Computed values

Calculations on a surface O atom (bonded to Si, and to Al of the adsorbate; 0.9 Å below the adsorbate-free surface's top heavy atom) beside reacted AlMe2Cl (split into CH3AlCl (on O) and CH3 (on Si)) on dried amorphous SiO2 surface with strained, exposed Si and a free OH density of 1.4 nm⁻² (surface concentration Γ = 0.69 nm⁻²) with PBEsol ΔSCF on r²SCAN+rVV10 geometries (remark: its lab check passed, but had no case like this; one small patch, and a learned potential made the glass; the surface is metastable, as it has a lower form; other products may be lower) yield a core-level O 1s binding energy (from the vacuum level of the adsorbate-free surface, calibrated to one measured line) of 537.44 eV and a core-level O 1s binding-energy shift (relative to the substrate's own line) of -0.74 eV.
Calculations on B1 TiC with r²SCAN+rVV10//rev-vdW-DF2 (remark: not checked against measurements) yield a harmonic free energy of formation at 200 °C of -1.018 eV/atom, a harmonic free energy of formation at 300 °C of -1.013 eV/atom and a harmonic free energy of formation at 400 °C of -1.009 eV/atom.
Calculations on CHCCHC(a) → CCHC(a) + CH(a) on the iridium (111) surface with harmonic transition-state theory on optB88-vdW//rev-vdW-DF2 (remark: the same calculation in rev-vdW-DF2 missed its lab check on barriers; a much lower path may exist) yield a log10 of the forward rate constant in s⁻¹ (200 °C) of -0.5, a log10 of the forward rate constant in s⁻¹ (300 °C) of 1.9, a log10 of the forward rate constant in s⁻¹ (400 °C) of 3.5 and a log10 of the backward rate constant in s⁻¹ (300 °C, per site at unit coverages) of 1.4.
Calculations on Pt(MeCp)Me3 adsorbed on Si(100)-(2×1), with one Cl on each dimer atom (intact molecule, surface coverage 0.85 nm^-2) with ωB97M-V//r²SCAN+rVV10 (remark: not checked against measurements) yield an adsorption energy (negative if bound) of -0.59 eV.
Calculations on the reaction Al(N(CH3)2)3* → Al(N(CH3)2)2* + N(CH3)2* on Al/Rh-terminated RhAl(110) precovered with 12.4 F per nm² (cell cross-section 1.77 nm^2) with r²SCAN+rVV10//rev-vdW-DF2 (remark: the same calculation in rev-vdW-DF2 missed its lab check on clean surfaces' barriers; the layer has a lower arrangement that the search missed; the surface itself rearranges; the layer rearranges into a lower form than its reference; may include a further rebuilding of the surface; it binds differently on the clean surface) yield an energy of the transition state less that on the clean surface, both relative to the gas of -0.29 eV.
With RPBE//r²SCAN+rVV10, we obtain for the reaction HCl(g) → Cl(surface) + 1/2 H2(g) on Cl/β-Si3N4(10-10) (13.6 adatoms per nm² on the initially bare surface) (1.32 nm^2 surface supercell) (remark: not checked against measurements; a rebuilt layer, which a real surface needn't reach) a mean reaction energy (from zero up to this coverage) of 0.31 eV.
Calculations on the process ZrF2(NH2)(g) + e⁻ → ZrF(NH2)(g) + F⁺(g) + 2e⁻ with CCSD(T)//ωB97X-D3(BJ) (remark: not checked against measurements; a ground state's spin is unsure) yield a thermochemical threshold energy at 0 K of 24.40 eV.
Calculations on initially unpassivated ruthenium (0001) surface with chlorine adsorbed to an areal density of 4.0 atoms/nm² (0.76 nm^2 surface supercell) with r²SCAN+rVV10 yield a mean Bader charge before the modification (surface Ru bonded to 1 Cl of the added atoms) of -0.06 e, a mean Bader charge after the modification (surface Ru bonded to 1 Cl of the added atoms) of 0.10 e, a mean length of the intact back bonds to Ru before the modification (surface Ru bonded to 1 Cl of the added atoms) of 2.656 Å and a mean length of the intact back bonds to Ru after the modification (surface Ru bonded to 1 Cl of the added atoms) of 2.660 Å.
With harmonic transition-state theory on rev-vdW-DF2, we obtain for the reaction Ti(N(CH3)2)2* → Ti(N(CH3)2)* + N(CH3)2* on Si/Ti-terminated C54-TiSi2(131) (axes a < b < c) (remark: this method missed its lab check on barriers) a log10 of the forward rate constant in s⁻¹ (200 °C) of -5.3, a log10 of the forward rate constant in s⁻¹ (300 °C) of -2.1, a log10 of the forward rate constant in s⁻¹ (400 °C) of 0.1 and a log10 of the backward rate constant in s⁻¹ (300 °C, per site at unit coverages) of 6.4.
With HSE06, we obtain for the point defect Li_{Ga} in wurtzite GaN in P6_3mc (charge +1, spin 3/2, about Cs symmetry, nucleus: N with 3 Ga at 1.95 Å and 1 Li at 2.20 Å, with the most spin, mean of 3 alike) (remark: a lower, rearranged state exists; the ground state is unsure) a net p spin on the atom (in its PAW sphere) of 0.481 electrons.
Calculations on randomly placed Mo atoms on Hf sites in HfN in Fm-3m (2.9 per 100 lattice sites, or 6% of the Hf sites) with LDA on PBEsol geometries yield a density of states at the Fermi level of 0.29 states/(eV atom).
Calculations on the point defect H_{As} in zinc-blende InAs in F-43m (chemical potentials referenced to the elemental phases) with r²SCAN+rVV10 with HSE06 band edges (remark: a lower state may be missing; not checked against measurements) yield a formation energy with Fermi level in mid gap of 2.45 eV and a most stable charge with Fermi level in mid gap of 2 e.
With optB88-vdW//rev-vdW-DF2, we obtain for a (100)-oriented AlCu surface in C2/m (outer planes as cut: Al/Cu/AlCu/Cu at depths of 0.0/0.1/1.2/2.3 Å, axes: 12.1 × 4.1 × 6.9 Å) (remark: not checked against measurements) a work function of 4.3 eV.
With PBE0-D3(BJ)//ωB97X-D3(BJ), we obtain for the gas-phase dissociation ZrF4(SMe2) → ZrF3(SMe2) + F (remark: not checked against measurements) a bond dissociation energy at 0 K of 6.56 eV.
With HISS, we obtain for the point defect B_{i} in zinc-blende SiGe (ordered-alloy cell, spin magnetization 0 μB with defect charge +1 and 1 μB with defect charge 0, defect charge 0 taken in a metastable atomic arrangement) (remark: one charge is never the lowest (negative U); such values missed their lab check) a relaxation energy (charge +1, from the geometry of charge 0) of 0.47 eV.
Calculations on Hf0.5Zr0.5O2:Sc (Pca2₁, 18.8% cation-site substitution, 4.69% of O sites vacant for charge balance) (no applied stress, one SQS realization with cell contents Hf13Zr13Sc6O61) with r²SCAN+rVV10 (remark: the polar phase is strongly distorted; a more distorted form of the stress-free polar phase is lower) yield a mean Born effective charge of Sc of 3.94 e, a mean Born effective charge of Hf of 5.15 e, a mean Born effective charge of Zr of 5.27 e and a mean Born effective charge of O of -2.61 e.
Calculations on the gas-phase dissociation GeMe3(O2CH) → GeMe3 + O2CH with ωB97M-V//ωB97X-D3(BJ) (remark: not checked against measurements) yield a bond dissociation energy at 0 K of 4.61 eV.
With r²SCAN-D4//ωB97X-D3(BJ), we obtain for dissociative ionization of gaseous Te(CF3)2 to Te(CF3)⁺ + CF3 + 2e⁻ by electron impact (remark: not checked against measurements) a thermochemical threshold energy at 0 K of 11.19 eV.
With RPBE, we obtain for Si-for-Ru substitution at the Σ5 (210)[001] symmetric tilt grain boundary in RuAl of CsCl type (area per solute atom of 1.19 nm²) (remark: not checked against measurements) a Rice-Wang change in the work of separation per solute atom (negative if embrittling) (solute at its most stable site on either fracture surface) of -0.86 eV.
With r²SCAN+rVV10, we obtain for the reaction Al-N + HBr → Al-Br + H-N of one molecule with one Al-N bond in amorphous AlN network (single site chosen for a low-energy TS and product: bond length 1.84 Å, Al under attack bound to 4 N, departing N bound to 3 Al with angles of 104° and 120° to that bond) (remark: this method missed its lab check on reaction energies; a learned potential made the glass; other bonds change too; the search is unsure in glasses with a metal; the molecule falls apart with no barrier; the attacked bond doesn't fully break) a free energy of reaction (each gas at 1 bar, 25 °C) of -0.13 eV, a free energy of reaction (each gas at 1 bar, 400 °C) of 0.51 eV and a free energy of reaction (each gas at 1 bar, 900 °C) of 1.35 eV.
With rev-vdW-DF2, we obtain for NH on the (111) surface of molybdenum (remark: this method missed its lab check) a formation energy (against NH3(g) and H2(g)) of -0.93 eV.
Calculations on the aqueous reaction HF + W(O)2(OH)(OW(O)2(OH)) → W(O)2F(OH) + W(O)2(OH)2 (undissociated molecules at 1 mol/L in pure water, no explicit solvent) with PBE0-D3(BJ)/SMD//B3LYP-D4 (remark: checked against only a few measurements; the continuum hydrates HF too weakly) yield a Gibbs energy of reaction at 25 °C of -7.8 kJ/mol.
With scalar-relativistic r²SCAN, we obtain for a free pair of neutral silicon and rhodium atoms (lowest electronic state found, unrestricted calculation) a net number of unpaired spins (1.8 Å apart) of 1 and a net number of unpaired spins (2 Å apart) of 1.
Calculations on a Zn atom (bonded to 5 O at 2.01 to 2.13 Å) in amorphous InGaZnO4 with a low mass density of 5.24 g cm⁻³ (defect-free quenched configuration #4) with r2SCAN (remark: such values missed their lab check; a learned potential made the glass) yield a quadrupole coupling C_Q of ⁶⁷Zn of 22.3 MHz and a field-gradient asymmetry η of 0.55.
With binary-encounter-Bethe (BEB) theory on Hartree-Fock orbitals with an ωB97M-V threshold, we obtain for gaseous SiFCl2 (name: dichlorofluorosilyl radical) a peak total electron-impact ionization cross section of 9.26 Å².
With ωB97M-V/SMD//B3LYP-D4, we obtain for the aqueous cleavage of the Al-Sb bond of Al(OH)2(H2O)-SbH2 (a cluster model of AlSb) by water (3 further explicit waters, in pure water, hydrolysis) (remark: this method missed its lab check; the metal has fewer neighbors than in many solids, so may react far more easily than its film; the metal may hold too few waters; ωB97M-V's barriers on metals are below measured ones) a Gibbs energy barrier at 25 °C (largest rise from the reactants or any minimum reached first) of 19.6 kJ/mol and a log10 of the Eyring rate per bond in s⁻¹ (25 °C, in pure water) of 9.4.
With HSE06, we obtain for the point defect O_{C} in diamond (C) (charge state +2) (remark: from a small supercell, whose images affect the defect strongly) a distance from O to C (the 4 nearest C) of 1.64 Å and a stretching force constant between O and C (the 4 nearest C) of -5.8 eV/Å².
With HSE06 on r²SCAN geometries, we obtain for an In atom (bonded to 5 O; 3.67 Å from the defect) at interstitial H (charge -1; as H on metal; nearest metals Ga at 1.6 Å, Ga at 2.4 Å, Ga at 2.7 Å, Ga at 2.8 Å and Zn at 3.4 Å) in a-InGaZnO (In:Ga:Zn = 1:2:1) (remark: such values missed their lab check, which had only other elements; a learned potential made the glass; usually not the lowest form at this charge) a quadrupole coupling C_Q of ¹¹⁵In of 91 MHz.
Calculations on gaseous HfI2⁻ (anion of: hafnium diiodide) with ωB97M-V//ωB97X-D3(BJ) yield a ground-state spin multiplicity of 2.
With DD-PBE0, we obtain for a substitutional nitrogen impurity (N_O) in an amorphous oxide of In and Ga in the atomic ratio 3:1 (O site with d(O–Ga) = 1.91 Å and d(O–In) = 2.20, 2.21, 2.33 Å in the defect-free cell) (remark: a learned potential made the glass; not checked against measurements, and a related check on crystals missed; one site in one model) a transition level below conduction band (+1/-1) of 0.95 eV and a transition level above valence band (+1/-1) of 2.06 eV.
Calculations on *AlH2(CH3O) → *AlH(CH3O) + *H on Al3Ta(110) (Al-terminated) with RPBE//rev-vdW-DF2 (remark: this method puts whole depositions too far uphill) yield a reaction energy (each species adsorbed separately) of 0.65 eV.
With harmonic transition-state theory on RPBE//rev-vdW-DF2, we obtain for the fragmentation of adsorbed Al(C2H5)(CH3) into Al(C2H5) and CH3 adspecies on Al-terminated Al3Ti(110) (remark: no saddle, as the path falls straight to the products) a log10 of the forward rate constant in s⁻¹ (200 °C) of 11.6, a log10 of the forward rate constant in s⁻¹ (300 °C) of 11.7, a log10 of the forward rate constant in s⁻¹ (400 °C) of 11.8 and a log10 of the backward rate constant in s⁻¹ (300 °C, per site at unit coverages) of 10.5.